With rVV10, we obtain for tetragonal Co3Ti2Mg [P4/mmm, #123] a magnetic moment per atom of 0.18 Bohr magnetons per atom.
Calculations on the (11-20) surface of Co3NiCu2 [P-6m2] (4.9 Å film) with r2SCAN meta-GGA yield a magnetic moment per atom of 1.03 Bohr magnetons per atom.
With vdW-DF-C09, we obtain for the tetragonal Pt2MnZr(100) surface [I-4m2, #119] (3.9 Å thick layer) a magnetic moment per atom of 1.09 Bohr magnetons per atom.
With DFT-LDA, we obtain for the (11-20) surface of NiCu3 [P-6m2] (3.7 Å film) a magnetic moment per atom of 0.14 Bohr magnetons per atom.
With GGA-PBEsol, we obtain for the orthorhombic PtCo2(100) surface [Pnma, #62] (7.7 Å thick layer) a magnetic moment per atom of 1.33 Bohr magnetons per atom.
With rMS-RPBEl, we obtain for the tetragonal MoKPO5Cl(100) surface [P4/nmm, #129] (6.4 Å thick layer) a magnetic moment per atom of 0.11 Bohr magnetons per atom.
With LDA+U, we obtain for monoclinic CrAgSrTe3 [P21/m, #11] a magnetic moment per atom of 0.50 Bohr magnetons per atom.
With GGA-PBEsol, we obtain for the tetragonal Co2PrB2(101) surface [I4/mmm, #139] (6.6 Å thick layer) a magnetic moment per atom of 0.33 Bohr magnetons per atom.
With r2SCAN meta-GGA, we obtain for tetragonal Ag3Ni4 [I4/mmm, #139] a magnetic moment per atom of 0.38 Bohr magnetons per atom.
Calculations on the (001) surface of GdVO4 [I41/a] (11.3 Å film) with BEEF-vdW yield a magnetic moment per atom of 1.17 Bohr magnetons per atom.
Calculations on orthorhombic Ag6MoCrS8 [Amm2, #38] with GGA-PBEsol yield a magnetic moment per atom of 0.12 Bohr magnetons per atom.
With HISS, we obtain for the trigonal CrLiRb2I6(10-10) surface [P-3m1, #164] (6.8 Å thick layer) a magnetic moment per atom of 0.30 Bohr magnetons per atom.
With HSE06 hybrid DFT, we obtain for the tetragonal ZnRh5Fe4(110) surface [P4/mmm, #123] (8.4 Å thick layer) a magnetic moment per atom of 1.85 Bohr magnetons per atom.
Calculations on tetragonal VGeO4 [I41md, #109] with mBEEF yield a magnetic moment per atom of 0.17 Bohr magnetons per atom.
With GGA-PBEsol, we obtain for the (10-11) surface of Co7Pt6 [R-3m] (4.0 Å film) a magnetic moment per atom of 1.23 Bohr magnetons per atom.
Calculations on the tetragonal NiIr2O6(001) surface [P42/mnm, #136] (18.5 Å thick layer) with HSE06 hybrid DFT yield a magnetic moment per atom of 0.33 Bohr magnetons per atom.
Calculations on tetragonal Co2Rh [P4/nmm, #129] with r2SCAN meta-GGA yield a magnetic moment per atom of 1.48 Bohr magnetons per atom.
With r2SCAN meta-GGA, we obtain for orthorhombic Pd6Fe2V [Fmmm, #69] (remark: doubtful) a magnetic moment per atom of 0.63 Bohr magnetons per atom.
With r2SCAN meta-GGA, we obtain for FeGeO3 clinopyroxene a magnetic moment per atom of 0.80 Bohr magnetons per atom.
Calculations on a (010) film of TiV6Mo5 (about 13 Å thick ({110} on the underlying cubic axes), with Mn for the outermost V) with GGA-PBEsol (remark: doubtful) yield a magnetic moment per atom of 0.05 Bohr magnetons per atom.
With HSE06 hybrid DFT, we obtain for the tetragonal Ni2PdFe2Mn(110) surface [P4mm, #99] (7.4 Å thick layer) a magnetic moment per atom of 2.06 Bohr magnetons per atom.
Calculations on RbGdSe2 [R-3m] with r2SCAN meta-GGA yield a magnetic moment per atom of 1.75 Bohr magnetons per atom.
With PBEsol+SOC, we obtain for TiTaO4 [P2/c] a magnetic moment per atom of 0.17 Bohr magnetons per atom.
With r2SCAN+rVV10, we obtain for the rhombohedral Cu5AgNi(11-20) surface [R3m, #160] (5.2 Å thick layer) a magnetic moment per atom of 0.09 Bohr magnetons per atom.
With AM05, we obtain for orthorhombic CrLaS3 [Pnma, #62] a magnetic moment per atom of 0.60 Bohr magnetons per atom.
Calculations on Ni3In [P63/mmc] with r2SCAN meta-GGA yield a magnetic moment per atom of 0.21 Bohr magnetons per atom.
Calculations on cubic PtEuGe [P213, #198] with r2SCAN meta-GGA yield a magnetic moment per atom of 2.32 Bohr magnetons per atom.
Calculations on the cubic GaFeMn2(110) surface (8.0 Å thick layer) with BEEF-vdW (remark: doubtful) yield a magnetic moment per atom of 1.05 Bohr magnetons per atom.
With PBEsol+U, we obtain for rhombohedral MnPbLi2Cl6 [R-3, #148] a magnetic moment per atom of 0.50 Bohr magnetons per atom.
With r2SCAN meta-GGA, we obtain for the (100) surface of RbNa2NiO2 [I4/mmm] (6.9 Å film) a magnetic moment per atom of 0.17 Bohr magnetons per atom.
Calculations on the tetragonal MoCs2OBr5(100) surface [I4mm, #107] (15.0 Å thick layer) with DFT-LDA yield a magnetic moment per atom of 0.11 Bohr magnetons per atom.
With PBEsol+SOC, we obtain for trigonal NiPt3Co2 [P-3m1, #164] a magnetic moment per atom of 0.86 Bohr magnetons per atom.